{"formula": "a free-standing (001) film of 8 cation layers cut from polar orthorhombic (Pca21) HfO2", "case": "polar axis c, 1×2 cell, with 1 × (O²⁻ added on the positive face and O²⁻ taken off on the negative face) per 52 Å² cell", "xc": "one-shot HSE06 on r2SCAN+rVV10 orbitals and geometries", "remark": "not checked against measurements; the k-mesh can miss a band edge", "ionization energy (IE) of the surface toward which the polarization points [eV]": 8.11, "ionization energy of the negative polar surface [eV]": 8.11, "electron affinity (EA) on the face with positive polarisation charge [eV]": 2.98, "electron affinity of the negative polar surface [eV]": 2.98, "calculated bandgap energy (counting any surface states) [eV]": 5.1}
{"formula": "free-standing (001) slab of nonpolar orthorhombic (Pbcn) Hf0.5Zr0.5O2 with 6 cation layers", "case": "5.0 x 5.7 x 5.2 Å reference cell for hkl, interleaved Hf and Zr planes, top and bottom surfaces each with 1 H2O adsorbed per 28 Å² cell", "xc": "r2SCAN+rVV10", "remark": "not checked against measurements; sensitive to the arrangement of H; the k-mesh can miss a band edge", "ionisation energy I (mean of top and bottom faces) [eV]": 6.47, "depth of the conduction band minimum below the vacuum level, averaged over both faces [eV]": 1.79, "calculated bandgap energy (counting any surface states) [eV]": 4.7}
{"formula": "a free-standing (001) film of 6 cation layers cut from polar orthorhombic (Pca21) ZrO2", "case": "polar axis c, with 1 × (F⁻ added on the positive face and O replaced by F on the negative face) per 27 Å² cell", "xc": "one-shot HSE06 on r2SCAN+rVV10 orbitals and geometries", "remark": "not checked against measurements; the k-mesh can miss a band edge", "ionization energy (IE) of the surface toward which the polarization points [eV]": 7.01, "ionization energy of the negative polar surface [eV]": 8.08, "electron affinity (EA) on the face with positive polarisation charge [eV]": 2.24, "electron affinity of the negative polar surface [eV]": 3.31, "calculated bandgap energy (counting any surface states) [eV]": 4.8}